| formula | symmetry | theory | remark | atomic volume [Å^3/atom] |
|---|---|---|---|---|
| rhombohedral LaOsH₆ (lanthanum osmium hydride) | R-3m | DFT-LDA | doubtful | 8.6 |